the gas-phase ligand exchange MoO2(CH3)Cl + Al(CH3)3 → MoO2(CH3)2 + Al(CH3)2Cl
functional: ωB97X-D3(BJ)
r(Mo–Cl) of the reacting bond in the first reactant: 2.25 Å
Mayer bond order of the reacting Mo-Cl bond in the first reactant: 0.98
Hirshfeld partial charge on the Mo atom of the first reactant: 0.89 e
R_Al–C (reacting bond in reactant 2): 1.96 Å
second-reactant Mayer bond order for the Al–C bond that undergoes reaction: 1.05
aluminum partial charge in reactant 2 (Hirshfeld scheme): 0.59 e